Calculated properties

When a chromium adatom on molybdenum (110) is calculated with r2SCAN+rVV10 (remark: functionals disagree on its spin), the distance to the nearest Mo atom (at its lowest site) is 2.61 Å, the height above the clean surface's outermost atom (at its lowest site) is 2.06 Å, the Bader charge (at its lowest site) is 0.27 e and the magnitude of its Hirshfeld spin moment (at its lowest site) is 4.01 μB.